Simulation summary

With PBE+D3(BJ), we obtain for Ca₂InLi (Fm3̄m) an atomic volume of 27.4 Å^3/atom.